At the DFT (PBEsol) level, Ag2Pt3 (space group R-3m) shows a N(E) within ~0.2 eV of E_F of 0.841 states/eV per atom, a modulus of rigidity (Hill average) of 66.58 GPa, an isotropic Young's modulus in the Voigt–Reuss–Hill (VRH) scheme of 181.0 GPa, an elastic stiffness coefficient c11 of 359.0 GPa, an elastic stiffness coefficient c12 of 163.0 GPa and an elastic stiffness coefficient c13 of 145.2 GPa.
At the HSE06 hybrid DFT level, an Al-on-Sn substitution in SnZnAsSb (space group I212121) (1 in 8) (remark: doubtful: it includes the strain energy of another functional's geometry) shows a ΔE_sub of -0.12 eV.
According to HSE06 hybrid DFT, Pd2NiAu (space group R-3m) (remark: doubtful: the cells may be in different spin or electronic states, so their differences needn't come from the stated change) has a net magnetic moment μ of 0.44 Bohr magnetons per atom.
According to HSE06 hybrid DFT, Ag6TiZr2Hf3 (space group Cmm2) has a ΔE_f of -0.09 eV atom⁻¹.
According to DFT (PBEsol), a Sb-on-Bi substitution in mullite-type Al4Bi2O9 (1 in 4) has a ΔE_sub of -0.20 eV.
According to r²SCAN+SOC, BaCu2Si (space group C2/m) has a N(E) within ~0.4 eV of E_F of 0.393 states/eV per atom.
At the r2SCAN meta-GGA level, Bi substituting for Hf in tetragonal SrHfO3 (space group I4/mcm) (1 in 8) shows a lattice parameter a of 5.770 angstrom, a c of 8.357 angstrom, an average distance from the impurity site to the 6 nearest atoms of 2.183 angstrom and a relative change in volume per atom of 1.703 %.
At the DFT-LDA level, Sn6Ir5Mn (space group P-62m) (close pair) (remark: doubtful: it includes the strain energy of another functional's geometry) shows a pairwise interaction energy ΔE_int (positive = repulsive) of 0.359 eV.
According to r2SCAN meta-GGA, an In-on-Al substitution in aluminum nitride (space group P42/mnm) (1 in 32) has a ΔE_sub of 3.68 eV.
According to HSE06+D3(BJ), ZrHfSe3Te (space group P-3m1) has a N(E) within ~0.4 eV of E_F of 0.131 states/eV per atom.
According to vdW-DF2, a C-on-N substitution (site 4 of 6) in MoZr4HfN6 (space group P3m1) (1 in 24) has a N(E) within ~0.4 eV of E_F of 0.428 states/eV per atom.
According to HSE06 hybrid DFT, an Au-on-Pd substitution (site 2 of 3) in BiPd4La2Sb3 (space group P-4m2) (1 in 16) has a N(E) within ~0.4 eV of E_F of 0.335 states/eV per atom.
At the DFT (PBEsol) level, a (11-20)-oriented surface of Al3GaAs3Sb (space group P3m1) (8.2 Å film) shows an ionization potential of 5.21 eV.
At the HSE12 level, a neutral vacancy on the S sublattice (site 5 of 6) in Zn5CdS6 (space group Cm) (24-atom cell) shows a theoretical largest E_g near the Fermi energy of 2.542 eV and a theoretical energy gap between occupied and unoccupied states of 2.542 eV.
According to r2SCAN meta-GGA, the (001) surface of LiInSi2O6 (space group C2/c) (10.1 Å film) has an electron affinity (EA) of 4.01 eV.
At the r2SCAN meta-GGA level, a Cu-on-Ni substitution (site 2 of 4) in Ni4PdPt3 (space group P4mm) (6.25% Cu) shows a N(E) within ~0.4 eV of E_F of 1.025 states/eV per atom, a spin polarization around the Fermi energy of -55.05 %, a total spin magnetic moment of the cell of 18.23 μ_B and a maximum site-projected spin moment of 1.027 μ_B.
According to DFT (PBEsol), As substituting for Mn in B2 NiMn (space group Pm-3m) (1 in 16) has a ΔE_sub of -0.49 eV.
At the rMGGAC level, B2CS (space group I-42d) shows a strong-absorption onset (α = 10 μm⁻¹) of 4.696 eV, a spectral reflectance at 589 nm of 21.43 %, a refractive index n (λ = 589 nm) of 2.724, an optical extinction coefficient at a wavelength of 589 nm of 0.000, a refractive index n (λ = 193 nm) of 4.088 and an optical extinction coefficient at a wavelength of 193 nm of 0.813.
When bulk LaPt2B2C (LuNi2B2C type, I4/mmm) is measured, the band gap is 0 eV (a metal, no gap). At the r2SCAN meta-GGA level, a (1 0 0)-oriented surface of lanthanum platinum borocarbide (space group I4/mmm) (3.8 Å film) shows a theoretical electronic band gap of 0.00 eV.
According to DFT (PBEsol), NaCl-type cobalt monocarbide has a volume per atom of 7.8 Å^3/atom.
At the DFT-LDA level, a (0 1 0)-oriented surface of In2Rh3Mg (space group Cmmm) (13.4 Å film) shows a vacuum work function of 4.70 eV.
According to DFT-LDA, V3NbTe8 (space group R-3m) has a net magnetic moment μ of 0.24 Bohr magnetons per atom.
According to r²SCAN+SOC, MoTi5 (space group P-1) has a theoretical electronic band gap of 0.00 eV.
According to r²SCAN+D3(BJ), Sn3TaS2Se6 (space group P3m1) has a N(E) within ~0.4 eV of E_F of 0.206 states/eV per atom.
At the HSE12 level, neutral antisite vanadium on the Cr sublattice (next to 8 Cr) in Cr5V3 (space group Im-3m) (32-atom cell) shows a N(E) within ~0.4 eV of E_F of 0.577 states/eV per atom.
At the HSE06 hybrid DFT level, a neutral Al-on-Co antisite in CoAl4 (space group I4/mmm) (25-atom cell, Co-rich) (remark: doubtful: it includes the strain energy of another functional's geometry) shows a defect formation enthalpy ΔH_f of 1.71 eV.
At the r2SCAN meta-GGA level, a neutral C interstitial defect in Al12WNb2Ti (space group Cmm2) (48-atom cell) shows a maximum host-atom displacement of 0.123 angstrom.
According to HSE06 hybrid DFT, Al2Pd (space group Fm-3m) has a N(E) within ~0.2 eV of E_F of 0.327 states/eV per atom and a mean Fermi velocity ⟨v_F⟩ of 12.56 10⁵ m/s.
At the HSE06 hybrid DFT level, neutral antisite Mg on the Ag sublattice in AgLa5Mg4 (space group P4/mmm) (40-atom cell, from the pure elements) (remark: doubtful: it includes the strain energy of another functional's geometry) shows a defect formation enthalpy ΔH_f of 0.43 eV.
At the r²SCAN+rVV10 level, a Cu-on-Co substitution in L21 Co2MnGe (1 in 16) shows a N(E) within ~0.4 eV of E_F of 0.305 states/eV per atom, a spin polarization around the Fermi energy of 63.28 %, a total spin magnetic moment of the cell of 42.03 μ_B and a maximum site-projected spin moment of 3.346 μ_B.
According to r2SCAN meta-GGA, a Sn-on-Bi substitution in Bi2Ba2O2Se3 (space group C2/m) (1 in 6) has a ΔE_sub of 0.36 eV.
At the HSE06 hybrid DFT level, a (11-20)-oriented surface of In4ScY2La (space group R-3m) (13.1 Å film) (remark: doubtful: it includes the strain energy of another functional's geometry) shows a surface energy γ of 0.89 J/m2.